HSE06-D3(BJ)//r2SCAN+rVV10 gives the reaction O-[C3H9Si]* + Hf(NMe2)4 → O-Hf(NMe2)3* + [C3H9Si]NMe2 (Hf(NMe2)4 = tetrakis(dimethylamido)hafnium) at a full inhibitor layer of (dimethylamino)trimethylsilane (bound by SiMe3(NMe2) → SiC3H9* + C2H6N*; 0.8 per nm²) on bare amorphous HfO2 (1.19 nm² cell) (remark: not checked against measurements; one patch of a glass that a learned potential made) a transition-state level, with the zero of energy at the separated reactants of -0.79 eV, a barrier height measured from the adsorbed state of 1.32 eV, an energy of the adsorbed products relative to the separated reactants of -2.30 eV and an overall reaction energy, separated reactants to separated products of -1.24 eV. transition-state theory on rev-vdW-DF2//r2SCAN+rVV10 predicts that tricarbonyl(trimethylenemethane)ruthenium adsorbed on a full inhibitor layer of octylphosphonic acid (bound by OctPO3H2 → PC8H18O3* + ½ H2; 5.0 per nm²) on clean TiN(100) surface (A = 1.78 nm², P = 10 Pa) (remark: not checked against measurements; with estimated vibrations) has a common logarithm of the fraction of sites occupied by the intact molecule at equilibrium at 250 °C, disregarding reactions of -11.5.